DFT results

hydrolytic cleavage of the aluminum–oxygen bond of the Al₂O₃ model compound AlF₂(H₂O)-OAl(OH)₂(H₂O) by H₃O⁺ in aqueous acid, microsolvated by 3 additional H2O, c(etchant) = 1 mol/L, bond hydrolysis by ωB97M-V/SMD//B3LYP-D4 (remark: this method missed its lab check; the metal has fewer neighbors than in many solids, so may react far more easily than its film; the metal may hold too few waters; ωB97M-V's barriers on metals are below measured ones; forms with a further bridge, which can be much lower, were left out) → gas-phase electronic contribution to the activation free energy at 25 °C 188.4 kJ mol⁻¹, continuum solvation component of the Gibbs free energy barrier at 25 °C -140.3 kJ mol⁻¹, ZPE part of the Gibbs barrier (25 °C) -5.4 kJ mol⁻¹, finite-temperature enthalpy correction to the Gibbs free energy barrier (without ZPVE) at 25 °C -1.1 kJ mol⁻¹, −TΔ‡S (25 °C) 0.5 kJ mol⁻¹
Ta-O bond cleavage in TaO(OH)₂-OTaO(OH)₂ by (COOH)2(aq), with TaO(OH)₂-OTaO(OH)₂ as a model cluster for Ta₂O₅, 3 extra explicit H2O, [etchant] = 1 M, incoming ligand coordinates to the metal first by ωB97M-V/SMD//B3LYP-D4 (remark: this method missed its lab check; the metal has fewer neighbors than in many solids, so may react far more easily than its film; the metal may hold too few waters; ωB97M-V's barriers on metals are below measured ones; forms with a further bridge, which can be much lower, were left out) → gas-phase electronic contribution to the activation free energy at 25 °C 82.5 kJ mol⁻¹, continuum solvation component of the Gibbs free energy barrier at 25 °C -24.3 kJ mol⁻¹, ZPE part of the Gibbs barrier (25 °C) 1.7 kJ mol⁻¹, finite-temperature enthalpy correction to the Gibbs free energy barrier (without ZPVE) at 25 °C -2.2 kJ mol⁻¹, −TΔ‡S (25 °C) 3.6 kJ mol⁻¹
Si–N acid hydrolysis with H₃O⁺(aq) at Si(NH₂)₂-NH in cyclo-Si(NH₂)₂NH(SiH₂NH)₃ (Si3N4 cluster model), 3 extra explicit H2O, [etchant] = 1 M, associative pathway by ωB97M-V/SMD//B3LYP-D4 (remark: this method missed its lab check; probably overstates the barrier, as another protonated group would leave first; ωB97M-V's Si-N barriers are far below those from measured etch rates) → gas-phase electronic contribution to the activation free energy at 25 °C 66.1 kJ mol⁻¹, continuum solvation component of the Gibbs free energy barrier at 25 °C 14.9 kJ mol⁻¹, ZPE part of the Gibbs barrier (25 °C) -15.1 kJ mol⁻¹, finite-temperature enthalpy correction to the Gibbs free energy barrier (without ZPVE) at 25 °C -2.7 kJ mol⁻¹, −TΔ‡S (25 °C) 6.1 kJ mol⁻¹
Si-N cleavage reaction in the SiN_x wet etch by aqueous H₃PO₄ (model cluster Si(OH)₃-NHSi(OH)₃), 3 extra explicit H2O, [etchant] = 1 M, associative pathway by ωB97M-V/SMD//B3LYP-D4 (remark: this method missed its lab check; ωB97M-V's Si-N barriers are far below those from measured etch rates) → gas-phase electronic contribution to the activation free energy at 25 °C -137.7 kJ mol⁻¹, continuum solvation component of the Gibbs free energy barrier at 25 °C 87.2 kJ mol⁻¹, ZPE part of the Gibbs barrier (25 °C) 16.5 kJ mol⁻¹
water-induced In–O bond scission in aqueous InCl₂(H₂O)-OIn(OH)₂(H₂O) (a molecular model of In₂O₃), neat H₂O, hydrolytic route, 3 added explicit H₂O by ωB97M-V/SMD//B3LYP-D4 (remark: this method missed its lab check; the metal has fewer neighbors than in many solids, so may react far more easily than its film; the metal may hold too few waters; ωB97M-V's barriers on metals are below measured ones; forms with a further bridge, which can be much lower, were left out) → gas-phase electronic contribution to the activation free energy at 25 °C 65.4 kJ mol⁻¹, continuum solvation component of the Gibbs free energy barrier at 25 °C -18.3 kJ mol⁻¹, ZPE part of the Gibbs barrier (25 °C) -7.8 kJ mol⁻¹, finite-temperature enthalpy correction to the Gibbs free energy barrier (without ZPVE) at 25 °C 0.6 kJ mol⁻¹, −TΔ‡S (25 °C) -2.1 kJ mol⁻¹
oxidation of a model Si(100) site by ClO⁻ in water (Si-Si bond of SiH(OH)-Si, edge of a Si10 cage with H caps), multistep oxidation in 1 M etchant with 3 extra explicit solvent waters by ωB97M-V/SMD//B3LYP-D4 (remark: this method missed its lab check; only the oxidant's O transfer was searched, and its Cl transfer may be much faster) → gas-phase electronic contribution to the activation free energy at 25 °C -113.8 kJ mol⁻¹, continuum solvation component of the Gibbs free energy barrier at 25 °C 76.1 kJ mol⁻¹, ZPE part of the Gibbs barrier (25 °C) 12.1 kJ mol⁻¹, finite-temperature enthalpy correction to the Gibbs free energy barrier (without ZPVE) at 25 °C -3.2 kJ mol⁻¹, −TΔ‡S (25 °C) 66.0 kJ mol⁻¹
the aqueous cleavage of the Sn-O bond of Sn(OH)3-OGa(OH)2(H2O) (a cluster model of an oxide of In, Ga, Zn or Sn, such as IGZO or ITO) by H2O2 (keeping its O-O bond), 3 further explicit waters, etchant at 1 mol/L, a path on which the metal first binds the new group by ωB97M-V/SMD//B3LYP-D4 (remark: this method missed its lab check; the metal has fewer neighbors than in many solids, so may react far more easily than its film; the metal may hold too few waters; ωB97M-V's barriers on metals are below measured ones; forms with a further bridge, which can be much lower, were left out) → gas-phase electronic contribution to the activation free energy at 25 °C 38.8 kJ mol⁻¹, continuum solvation component of the Gibbs free energy barrier at 25 °C 30.9 kJ mol⁻¹, ZPE part of the Gibbs barrier (25 °C) -15.3 kJ mol⁻¹, finite-temperature enthalpy correction to the Gibbs free energy barrier (without ZPVE) at 25 °C -0.4 kJ mol⁻¹, −TΔ‡S (25 °C) -0.5 kJ mol⁻¹
H₃PO₄-promoted aqueous-phase hydrolysis of the Si-N linkage in the Si(NH₂)₃-NHBH₂ cluster representing SiBN, 3 extra explicit H2O, [etchant] = 1 M, associative pathway by ωB97M-V/SMD//B3LYP-D4 (remark: this method missed its lab check; probably overstates the barrier, as another protonated group would leave first; ωB97M-V's Si-N barriers are far below those from measured etch rates) → gas-phase electronic contribution to the activation free energy at 25 °C 271.0 kJ mol⁻¹, continuum solvation component of the Gibbs free energy barrier at 25 °C -169.7 kJ mol⁻¹, ZPE part of the Gibbs barrier (25 °C) -2.7 kJ mol⁻¹, finite-temperature enthalpy correction to the Gibbs free energy barrier (without ZPVE) at 25 °C 0.7 kJ mol⁻¹, −TΔ‡S (25 °C) -3.4 kJ mol⁻¹
the aqueous cleavage of the Ti-O bond of Ti(OH)F2-OTi(OH)3 (a cluster model of TiO2) by acid hydrolysis with H3O⁺, 3 further explicit waters, etchant at 1 mol/L, hydrolysis by ωB97M-V/SMD//B3LYP-D4 (remark: this method missed its lab check; the metal has fewer neighbors than in many solids, so may react far more easily than its film; the metal may hold too few waters; ωB97M-V's barriers on metals are below measured ones; forms with a further bridge, which can be much lower, were left out) → gas-phase electronic contribution to the activation free energy at 25 °C 93.0 kJ mol⁻¹, continuum solvation component of the Gibbs free energy barrier at 25 °C -31.7 kJ mol⁻¹, ZPE part of the Gibbs barrier (25 °C) -11.6 kJ mol⁻¹, finite-temperature enthalpy correction to the Gibbs free energy barrier (without ZPVE) at 25 °C 0.8 kJ mol⁻¹, −TΔ‡S (25 °C) -3.6 kJ mol⁻¹
rupture of the silicon–oxygen bond of the low-k organosilicate model compound Si(CH₃)(OH)₂-OSiH₃ by the HF₂⁻ anion in an aqueous medium, 4 extra explicit H2O, [etchant] = 1 M, associative pathway by ωB97M-V/SMD//B3LYP-D4 (remark: this method missed its lab check) → gas-phase electronic contribution to the activation free energy at 25 °C -60.4 kJ mol⁻¹, continuum solvation component of the Gibbs free energy barrier at 25 °C 50.2 kJ mol⁻¹, ZPE part of the Gibbs barrier (25 °C) 9.2 kJ mol⁻¹, finite-temperature enthalpy correction to the Gibbs free energy barrier (without ZPVE) at 25 °C -4.4 kJ mol⁻¹, −TΔ‡S (25 °C) 62.7 kJ mol⁻¹
wet-etch step hydrolysing the Ge-H bond of Ge(GeH₃)₃-H (Ge cluster model) with water and assisting H₃PO₄, 3 extra explicit H2O, [etchant] = 1 M, direct route, no adduct by ωB97M-V/SMD//B3LYP-D4 (remark: this method missed its lab check; ωB97M-V's barriers for Ge and SiGe are far above those from measured etch rates) → gas-phase electronic contribution to the activation free energy at 25 °C 107.3 kJ mol⁻¹, continuum solvation component of the Gibbs free energy barrier at 25 °C -6.2 kJ mol⁻¹, ZPE part of the Gibbs barrier (25 °C) -2.1 kJ mol⁻¹, finite-temperature enthalpy correction to the Gibbs free energy barrier (without ZPVE) at 25 °C 0.8 kJ mol⁻¹, −TΔ‡S (25 °C) 57.0 kJ mol⁻¹
the aqueous oxidation of the Si-Ge bond of Si(GeH3)3-GeH3 (a cluster model of SiGe) by H2SO5, 3 further explicit waters, etchant at 1 mol/L, its parts already together, one-step oxidation by ωB97M-V/SMD//B3LYP-D4 (remark: this method missed its lab check; probably too high, as this functional overestimates saddles with a long O-O bond; ωB97M-V's barriers for Ge and SiGe are far above those from measured etch rates) → gas-phase electronic contribution to the activation free energy at 25 °C 67.6 kJ mol⁻¹, continuum solvation component of the Gibbs free energy barrier at 25 °C 25.0 kJ mol⁻¹, ZPE part of the Gibbs barrier (25 °C) -5.6 kJ mol⁻¹, finite-temperature enthalpy correction to the Gibbs free energy barrier (without ZPVE) at 25 °C 3.9 kJ mol⁻¹, −TΔ‡S (25 °C) 49.2 kJ mol⁻¹
aqueous oxidation of an edge SiHF-Si linkage in an H-terminated 10-atom Si cluster that represents the (100) surface, by H₂O₂ in the presence of HF, 3 additional explicit water molecules, 1 M preassociated etchant, stepwise oxidation by ωB97M-V/SMD//B3LYP-D4 (remark: this method missed its lab check) → gas-phase electronic contribution to the activation free energy at 25 °C 22.0 kJ mol⁻¹, continuum solvation component of the Gibbs free energy barrier at 25 °C -5.6 kJ mol⁻¹, ZPE part of the Gibbs barrier (25 °C) -2.6 kJ mol⁻¹, finite-temperature enthalpy correction to the Gibbs free energy barrier (without ZPVE) at 25 °C 0.5 kJ mol⁻¹, −TΔ‡S (25 °C) 55.4 kJ mol⁻¹
H₂O₂/HF-mediated oxidation of the Si-Si bond of SiH(OSiH₃)(SiH₃)-SiH₃ (cluster model for native silicon oxide) in water, 3 additional explicit water molecules, 1 M preassociated etchant, stepwise oxidation by ωB97M-V/SMD//B3LYP-D4 (remark: this method missed its lab check) → gas-phase electronic contribution to the activation free energy at 25 °C 83.6 kJ mol⁻¹, continuum solvation component of the Gibbs free energy barrier at 25 °C -24.8 kJ mol⁻¹, ZPE part of the Gibbs barrier (25 °C) -5.5 kJ mol⁻¹, finite-temperature enthalpy correction to the Gibbs free energy barrier (without ZPVE) at 25 °C 0.0 kJ mol⁻¹, −TΔ‡S (25 °C) 54.0 kJ mol⁻¹
the aqueous cleavage of the Al-O bond of AlCl2(H2O)-OAl(OH)2(H2O) (a cluster model of Al2O3) by HF with H3O⁺, 3 further explicit waters, etchant at 1 mol/L, its parts already together, a path on which the metal first binds the new group by ωB97M-V/SMD//B3LYP-D4 (remark: this method missed its lab check; the metal has fewer neighbors than in many solids, so may react far more easily than its film; the metal may hold too few waters; ωB97M-V's barriers on metals are below measured ones; forms with a further bridge, which can be much lower, were left out) → gas-phase electronic contribution to the activation free energy at 25 °C 109.7 kJ mol⁻¹, continuum solvation component of the Gibbs free energy barrier at 25 °C -61.5 kJ mol⁻¹, ZPE part of the Gibbs barrier (25 °C) -2.2 kJ mol⁻¹, finite-temperature enthalpy correction to the Gibbs free energy barrier (without ZPVE) at 25 °C -1.5 kJ mol⁻¹, −TΔ‡S (25 °C) 1.2 kJ mol⁻¹
aqueous-phase reaction of H₂O₂ with the gallium silicate model cluster Ga(OH)₂(H₂O)–OSi(OH)₃ that breaks the Ga–O bond but preserves the O–O bond, 3 extra explicit H2O, [etchant] = 1 M, incoming ligand coordinates to the metal first by ωB97M-V/SMD//B3LYP-D4 (remark: this method missed its lab check; the metal has fewer neighbors than in many solids, so may react far more easily than its film; the metal may hold too few waters; ωB97M-V's barriers on metals are below measured ones; forms with a further bridge, which can be much lower, were left out) → gas-phase electronic contribution to the activation free energy at 25 °C 51.1 kJ mol⁻¹, continuum solvation component of the Gibbs free energy barrier at 25 °C -6.2 kJ mol⁻¹, ZPE part of the Gibbs barrier (25 °C) -1.0 kJ mol⁻¹, finite-temperature enthalpy correction to the Gibbs free energy barrier (without ZPVE) at 25 °C -1.9 kJ mol⁻¹, −TΔ‡S (25 °C) 3.8 kJ mol⁻¹
Ge–Ge bond-breaking reaction between OH⁻ and Ge(SiH₃)₂(OH)-GeH₃, a cluster model for SiGe, in water, 3 extra explicit H2O, [etchant] = 1 M, associative pathway by ωB97M-V/SMD//B3LYP-D4 (remark: this method missed its lab check; ωB97M-V's barriers for Ge and SiGe are far above those from measured etch rates) → gas-phase electronic contribution to the activation free energy at 25 °C -41.8 kJ mol⁻¹, continuum solvation component of the Gibbs free energy barrier at 25 °C 75.5 kJ mol⁻¹, ZPE part of the Gibbs barrier (25 °C) -2.9 kJ mol⁻¹
the aqueous oxidation of the Ge-Ge bond of GeH(GeH3)(SiH3)-GeH3 (a cluster model of SiGe) by H2O2, 3 further explicit waters, etchant at 1 mol/L, one-step oxidation by ωB97M-V/SMD//B3LYP-D4 (remark: this method missed its lab check; ωB97M-V's barriers for Ge and SiGe are far above those from measured etch rates) → gas-phase electronic contribution to the activation free energy at 25 °C 73.4 kJ mol⁻¹, ZPE part of the Gibbs barrier (25 °C) 0.7 kJ mol⁻¹, finite-temperature enthalpy correction to the Gibbs free energy barrier (without ZPVE) at 25 °C 0.4 kJ mol⁻¹
aqueous reaction SiF₃-N(SiH₃)₂ + HF₂⁻ (Si–N scission, SiN_x cluster model), 2 extra explicit H2O, [etchant] = 1 M, associative pathway by ωB97M-V/SMD//B3LYP-D4 (remark: this method missed its lab check; ωB97M-V's Si-N barriers are far below those from measured etch rates) → gas-phase electronic contribution to the activation free energy at 25 °C 190.3 kJ mol⁻¹, continuum solvation component of the Gibbs free energy barrier at 25 °C -163.9 kJ mol⁻¹, ZPE part of the Gibbs barrier (25 °C) 0.9 kJ mol⁻¹, finite-temperature enthalpy correction to the Gibbs free energy barrier (without ZPVE) at 25 °C -4.9 kJ mol⁻¹, −TΔ‡S (25 °C) 14.9 kJ mol⁻¹
the aqueous oxidation of the Si-Si bond of Si(SiH3)2F-SiH3 (a cluster model of silicon) by H2O2 with NH3, 3 further explicit waters, etchant at 1 mol/L, its parts already together, multistep oxidation by ωB97M-V/SMD//B3LYP-D4 (remark: this method missed its lab check) → gas-phase electronic contribution to the activation free energy at 25 °C -8.2 kJ mol⁻¹, continuum solvation component of the Gibbs free energy barrier at 25 °C -23.6 kJ mol⁻¹, ZPE part of the Gibbs barrier (25 °C) 7.5 kJ mol⁻¹, finite-temperature enthalpy correction to the Gibbs free energy barrier (without ZPVE) at 25 °C -0.5 kJ mol⁻¹, −TΔ‡S (25 °C) 58.2 kJ mol⁻¹
Si–O scission in Si(OH)₃-OH(aq) by H₃PO₄ + H₃O⁺, 3 additional explicit water molecules, 1 M preassociated etchant, associative pathway by ωB97M-V/SMD//B3LYP-D4 (remark: this method missed its lab check) → gas-phase electronic contribution to the activation free energy at 25 °C -48.7 kJ mol⁻¹, continuum solvation component of the Gibbs free energy barrier at 25 °C 24.5 kJ mol⁻¹, ZPE part of the Gibbs barrier (25 °C) 21.1 kJ mol⁻¹, finite-temperature enthalpy correction to the Gibbs free energy barrier (without ZPVE) at 25 °C -4.5 kJ mol⁻¹